First-principles data

Q: What does r2SCAN give for Al₃S₄ (space group C2/m, #12)?
A: The density ρ is 2.823 g/cc, the ⟨dNN⟩ is 2.382 Å, the lattice parameter a is 12.88 Å, the b lattice parameter is 3.496 Å, the unit-cell edge length c is 6.003 Å and the lattice parameter β (conventional cell) is 114.4 degrees.

Task: estimate the r2SCAN result for AlAu₇ (space group P2/m, #10).
Answer: density ρ 17.00 g/cc, ⟨dNN⟩ 2.841 Å, lattice parameter a 4.140 Å, b lattice parameter 4.063 Å, unit-cell edge length c 8.164 Å and lattice parameter β (conventional cell) 90.56 degrees

Q: What does HSE06 give for MgSO (space group Imm2, #44)?
A: The density ρ is 2.745 g/cc, the ⟨dNN⟩ is 1.791 Å, the lattice parameter a is 3.704 Å, the b lattice parameter is 5.482 Å, the unit-cell edge length c is 4.311 Å and the avg. NN distance at the Mg site (2 neighbors) is 2.031 Å.

Task: estimate the r2SCAN result for RaSr₄O₅ (space group C2/m, #12).
Answer: density ρ 5.894 g/cc, ⟨dNN⟩ 2.547 Å, lattice parameter a 12.41 Å, b lattice parameter 3.725 Å, unit-cell edge length c 9.199 Å and lattice parameter β (conventional cell) 119.6 degrees

Task: estimate the r²SCAN+D3(BJ) result for VO₂ (space group Fmm2, #42).
Answer: density ρ 4.428 g/cc, ⟨dNN⟩ 1.930 Å, lattice parameter a 2.721 Å, b lattice parameter 9.724 Å, unit-cell edge length c 4.701 Å and avg. NN distance at the V site (6 neighbors) 1.931 Å
Experiment gives VO2 (monoclinic, P21/c) a density of 4.65 g/cm³ (X-ray density).

Task: estimate the r²SCAN+D3(BJ) result for ZrSeTe (space group P2/m).
Answer: density ρ 5.806 g/cc and ⟨dNN⟩ 2.763 Å

Task: estimate the r2SCAN result for CdCN₂ (space group P6₃/mmc, #194).
Answer: density ρ 4.753 g/cc, ⟨dNN⟩ 1.518 Å, lattice parameter a 3.554 Å, unit-cell edge length c 9.734 Å and avg. NN distance at the Cd site (6 neighbors) 2.379 Å

Task: estimate the HSE06 result for Ta₂CoIrSi₂ (space group P4̄m2, #115).
Answer: density ρ 11.74 g/cc, ⟨dNN⟩ 2.466 Å, lattice parameter a 4.045 Å, unit-cell edge length c 11.57 Å and avg. 1NN shell distance (Ta site) 2.698 Å